| Formula | Symmetry | System | Theory | Remark | Result |
|---|---|---|---|---|---|
| Hf4BC3 | Pm-3m | - | rSCAN | - | density of states within about 0.4 eV of the Fermi energy 0.248 states/eV per atom |
| In₂IrBa | Cmcm | - | r2SCAN+SOC | - | calculated energy band gap 0.0 eV |
| Sn₃RuCoZr₃ | P-62c | - | PET-OMat-S (machine-learned potential) | - | G_VRH 51.66 GPa; Hill Young's modulus E_H 134.7 GPa; largest normal-mode wavenumber at the simulation cell's Brillouin-zone center 217.3 1/cm; ΔE_mix vs. P-62m Zr₃Co₂Sn₃ and P-62m Zr₃Ru₂Sn₃ 2.266 meV per atom; Poisson's ratio (Voigt–Reuss–Hill average) 0.303; longitudinal sound speed in the polycrystalline material 4.708 km s⁻¹ |
| CuPt₅W₄(110) surface | P4/mmm | thickness t = 7.7 Å | DFT-HSE06 | - | density of states within about 0.2 eV of the Fermi energy 0.502 states/eV per atom |
| Al₃Cu₂Ag₂ | R3m | neutral Al vacancy defect (Vac_{Al}) (next to 6 Al and 6 Cu), calculated in a cell of 28 atoms | DFT-PBEsol | - | density of states within about 0.4 eV of the Fermi energy 0.309 states/eV per atom |
| SnBe₂SiP₄(100) surface | I-4 | thickness t = 13.1 Å | DFT-HSE06 | - | electron affinity χ 5.0 eV |
| PtSe₄ | P2₁/c | - | DFT (LDA) | - | density of states within about 0.2 eV of the Fermi energy 0.336 states/eV per atom |
| Pt₂IrMn | P4/mmm | neutral Mn-on-Ir antisite defect (Mn_{Ir}), calculated in a cell of 32 atoms | PBEsol+DMFT | - | largest long-lived d-shell local moment in the paramagnetic state 3.808 Bohr magnetons; maximum short-time (τ = 0) d-shell moment 3.934 Bohr magnetons |
| orthorhombic GaAgS₂(010) surface | - | thickness t = 7.9 Å | DFT-r2SCAN | - | surface energy γ 0.4 J/m2 |
| Mg2Zn3O5 | Imm2 | - | DFT-PBEsol | - | formation energy -1.9 eV per atom |
| RuZr₂Ge₂ | P4/mbm | neutral Ge vacancy defect (Vac_{Ge}), 30-atom cell, chemical potentials of the pure elements | DFT-PBEsol | - | formation energy 3.3 eV |
| SnZrS₄(100) surface | P2₁ | thickness t = 18.7 Å | mBEEF | doubtful: it includes the strain energy of another functional's geometry | surface energy γ 0.3 J/m2 |
| Ru₆TaHf₅(001) surface | Immm | thickness t = 6.8 Å | DFT-r2SCAN | - | E_vac − E_F 4.4 eV |
| ordered Rb₀.₈K₀.₂F | I4/mmm | - | DFT-PBEsol | without LO-TO splitting | highest optical phonon frequency at Γ 268 1/cm |
| Mo₅VGe₂ | P-4m2 | neutral O at an interstitial site (Oᵢ), calculated in a cell of 32 atoms | DFT-r2SCAN | - | largest host-atom relaxation distance 0.240 Å |
| MoV₃ | Fm-3m | - | v2-sregTM | - | density of states within about 0.4 eV of the Fermi energy 1.408 states/eV per atom |
| Ga₄PdRh₂Y | R-3m | - | PET-MAD-S 1.6 (machine-learned potential) | - | elastic stiffness coefficient c44 51.26 GPa; Poisson's ratio (Voigt–Reuss–Hill average) 0.325; longitudinal sound speed in the polycrystalline material 4.472 km s⁻¹; isotropic aggregate V_S 2.280 km s⁻¹; θ_D^el 299.1 K |
| anticotunnite Cs₂S | - | neutral Kr at an interstitial site (Krᵢ), calculated in a cell of 48 atoms | DFT-HSE06 | - | calculated widest gap in the density of states around E_F 3.145 eV; calculated HOMO-LUMO gap 3.145 eV |
| YPo(10-10) surface | Fm-3m | thickness t = 5.1 Å | DFT-HSE06 | - | calculated direct gap E_g,dir 0.905 eV |
| Pt2Ni12Si7 | P-6 | neutral Pt vacancy (site 2 of 2), 42-atom cell, from the pure elements | MACE-MPA-0 (machine-learned potential) | - | formation energy 1.2 eV |
| Zn₉Cu₂Ca | P6/mmm | neutral Zn vacancy defect (Vac_{Zn}) (8-fold site), calculated in a cell of 36 atoms | DFT-r2SCAN | - | density of states within about 0.4 eV of the Fermi energy 0.267 states/eV per atom |
| LaAg3Al | I4mm | (100) surface, 6.4 Å film | r2SCAN+SOC | doubtful | density of states within about 0.2 eV of the Fermi energy 0.702 states/eV per atom |
| Ga₅Au₂ | - | (001) film, ~10 Å thick, indexed on the ordered crystal's axes, outermost Au replaced by Ag | DFT-HSE06 | - | E_vac − E_F 4.2 eV |
| Ti5Au2Al | I4/mmm | neutral Al-on-Ti antisite (next to 2 Al, 4 Au and 6 Ti), 32-atom cell | DFT-HSE06 | - | density of states within about 0.4 eV of the Fermi energy 0.633 states/eV per atom |